Computed values

Task: estimate the r²SCAN with HSE06 band edges result for the Bi(Ag) defect in Ag₂BiSbSe₄ (space group Imma, no. 74) (site 4a at 0 0 0, in the growth that favours it most) (remark: further charges may be stable).
Answer: E_form (E_F at midgap) 0.77 eV

Task: estimate the r²SCAN with HSE06 band edges result for the Si(Sb) defect in SbO₂F (space group Cc, no. 9) (in equilibrium with the phases into which the crystal would decompose).
Answer: E_form (E_F at midgap) 2.71 eV

Q: What does r²SCAN with HSE06 band edges give for the Y(Sr) defect in Ruddlesden-Popper SrLa₂Al₂O₇ (in the growth that favours it most) (remark: further charges may be stable)?
A: The E_form (E_F at midgap) is -0.78 eV.

Q: What does r²SCAN with HSE06 band edges give for the Pm(Bi) defect in ErBi₂O₄Cl (space group P4/mmm, no. 123) (in the growth that favours it most)?
A: The E_form (E_F at midgap) is 0.10 eV.

Task: estimate the r²SCAN with HSE06 band edges result for the Va(O) defect in B₂O₃-II (site 4a at 0 0.25 0.93, in the growth that favours it most) (remark: further charges may be stable).
Answer: E_form (E_F at midgap) 2.14 eV

Task: estimate the r²SCAN with HSE06 band edges result for the Va(Fe) defect in marcasite FeTe₂ (space group Pnnm, no. 58) (in the growth that favours it most) (remark: further charges may be stable).
Answer: E_form (E_F at midgap) 0.66 eV

Task: estimate the r²SCAN+rVV10 with HSE06 band edges result for Ge vacancy in La3CuGeSe7 (space group P63) (in the growth that favours it most).
Answer: E_form (E_F at midgap) 2.17 eV

Task: estimate the r²SCAN+rVV10 with HSE06 band edges result for Se on S's site in GaS (space group P-6m2) (site 2i at 2/3 1/3 0.15, in the growth that favours it most).
Answer: E_form (E_F at midgap) 0.04 eV